DFT results

r2SCAN gives EuCu4As2 (R-3m) a magnitude of the As quadrupole coupling constant of 10.7 MHz and a highest ν_NQR(As) of 5.37 MHz. r2SCAN gives Mg3Ir2Si (Fd-3m, no. 227) an absorptive part of the interband relative permittivity at 0.5 eV of 36, an absorptive part of the interband relative permittivity at 0.75 eV of 30, an absorptive part of the interband relative permittivity at 1 eV of 24, an absorptive part of the interband relative permittivity at 1.25 eV of 22, an absorptive part of the interband relative permittivity at 1.5 eV of 20 and an absorptive part of the interband relative permittivity at 2 eV of 21.